Formula	Space group	System	Functional	Computed bandgap [eV]
sulfur(VI) oxide (SO3)	Cmcm	-	HSE06+D3	5.48
butter of arsenic (AsCl3)	R-3	at a pressure of 8 GPa	evGW0@PBEsol	4.54
TiSiO4	Cmmm	-	GW (G0W0 from PBEsol)	2.94
CsGdO2	P63/mmc	-	HSE06	3.94
C17H15NO4	P1	at 4.5 GPa	HSE06+D3	3.19
BaSrCd4O6	C2/m	-	HSE06	2.20
Pd2Ni3In2	C2/m	-	LDA	0.00
NaSc2AsO6	R3	-	DD-r2SCANH	6.30
BaSr3Pt4Te4	C2/m	+1% axial strain in the [010] direction	r2SCAN+D3(BJ)-ATM	0.00
H-type lanthanum pyrosilicate	-	-	HSE06	6.87
vanadium(IV) oxyfluoride (VOF2)	Imm2	AFM ↑↓↑↓	LDA+U	1.52
Sc5Pt4Ga	P4/mmm	-	LDA	0.00